Measurements on SiO2 (P3121) find a band gap of 9.0 eV (quartz, approximate). We ran PBE+D3(BJ) on quartz (SiO2) [P3121, no. 152] and found that its theoretical width of the largest electronic gap close to EF is 6.350 eV and its theoretical gap between the highest occupied and lowest unoccupied levels is 6.350 eV.
In the lab, undoped Sr3Ti2O7 (layered perovskite, I4/mmm) shows a band gap of 3.2 eV. When Ca_Sr (12-fold site) in Ruddlesden–Popper Sr3Ti2O7 (1 in every 6 substituted) is calculated with PBE, the theoretical width of the largest electronic gap close to EF is 1.924 eV and the theoretical gap between the highest occupied and lowest unoccupied levels is 1.924 eV.